Simulation summary

Task: estimate the RPBE result for monoclinic ordered CdS₀.₂₅Se₀.₂₅Te₀.₅ (No. 6).
Answer: enthalpy of formation -0.54 eV per atom

Task: estimate the PBE+D4 result for Zn<sub>4</sub>Te<sub>2</sub>SSe (No. 5) (ordered variant in C2) (remark: doubtful: it includes the strain energy of another functional's geometry).
Answer: enthalpy of formation -0.63 eV per atom

Q: What does PBEsol give for Sr2PbO4-type cadmium orthostannate (remark: doubtful: it includes the strain energy of another functional's geometry)?
A: The enthalpy of formation is -1.41 eV per atom.

Task: estimate the optB88-vdW result for Mo<sub>2</sub>WN<sub>3</sub> (No. 8) (remark: doubtful: it includes the strain energy of another functional's geometry).
Answer: enthalpy of formation -0.53 eV per atom

Q: What does PET-OMat-S (machine-learned potential) give for Co<sub>6</sub>PtFe (No. 63)?
A: The enthalpy of formation is -0.02 eV per atom.

Q: What does PBEsol give for WSeO<sub>6</sub> (No. 103)?
A: The enthalpy of formation is -1.18 eV per atom.

Q: What does LDA give for Al5Co2MnPtNi (Pm) (remark: doubtful: it includes the strain energy of another functional's geometry)?
A: The enthalpy of formation is -0.64 eV per atom.

Q: What does PET-OMAD-S (machine-learned potential) give for In<sub>3</sub>La<sub>5</sub> (No. 193) (remark: doubtful: it relaxed to a cell whose proportions differ from the given one's by over 8%)?
A: The enthalpy of formation is -0.39 eV per atom.

Task: estimate the r2SCAN result for β-cuprous aluminate (remark: doubtful: it includes the strain energy of another functional's geometry).
Answer: enthalpy of formation -2.14 eV per atom

Task: estimate the PBE result for ordered Sn<sub>0.75</sub>Si<sub>0.25</sub>O<sub>2</sub> (No. 10) (remark: doubtful: it includes the strain energy of another functional's geometry).
Answer: enthalpy of formation -1.61 eV per atom

Q: What does BLYP give for GaAgC (No. 216)?
A: The enthalpy of formation is 1.12 eV per atom.

Q: What does PBE give for MnRh3B2C2 (P-6m2) (remark: doubtful: it includes the strain energy of another functional's geometry)?
A: The enthalpy of formation is 0.12 eV per atom.

Q: What does optB88-vdW give for PtHfS<sub>2</sub>Se<sub>2</sub> (No. 10)?
A: The enthalpy of formation is -1.00 eV per atom.

Q: What does rSCAN give for Ge<sub>3</sub>TiO<sub>8</sub> (No. 215) (remark: doubtful: it includes the strain energy of another functional's geometry)?
A: The enthalpy of formation is -1.71 eV per atom.

Task: estimate the PBE result for NaTaOH3 (P-1).
Answer: enthalpy of formation -0.65 eV per atom

Task: estimate the PBE+U result for Ag<sub>2</sub>Gd<sub>3</sub>As<sub>3</sub> (No. 194).
Answer: enthalpy of formation -0.92 eV per atom